Computed values

a-InGaZnO$_{4}$ (cooling rate 270 K/ps), O atom (bonded to 1 In, 1 Ga and 2 Zn; 3.22 Å from the defect) at interstitial H (charge +1; as a hydroxyl; nearest metals Zn at 2.4 Å, Zn at 2.5 Å, Zn at 2.6 Å, Ga at 2.6 Å and In at 2.6 Å); HSE06 on r²SCAN geometries (remark: such values missed their lab check; a learned potential made the glass); ¹⁷O quadrupole coupling constant (C_Q): 2.93 MHz